Computed values

Compound  Space group  Case  Theory  Remark  Result  experimental value
rock-salt vanadium carbide  Fm-3m, #225  (001) surface, film 10.3 angstroms in thickness  LDA  -  work function 4.77 eV  VC (Fm-3m): work function = 3.85 eV (298 K)
boron nitride  F-43m, #216  Zn incorporated on the B sublattice, with 6.25% zinc  PBE  doubtful  net spin moment of the cell 0.431 μB; largest spin moment on one atom 0.037 μB  -